Simulation summary

DyAsTe (Pnma) / HSE06+D3 / ρ_calc: 8.60 g cm⁻³ / ΔE vs. competing phases: -124 meV per atom
Sr3Zn4Ga4 (Immm) / DFT (r2SCAN) / G-modulus: 31 GPa / Young's modulus of elasticity: 76 GPa